With hybrid DFT (HSE06), we obtain for Si on C's site near the interface of nitrided SiO2 on the polar faces of 4H-SiC (0.4 Å into the 4H-SiC from interface 2, the C face, (000-1), of 4H-SiC against nitrided SiO2, at a site bonded to 1 O + 3 Si) (remark: one site in one model; includes a wider rearrangement of the stack; not converged with the cell's size; this method missed its lab check) a U_eff = E(q+1) + E(q−1) − 2E(q) at q = +1 of 0.30 eV.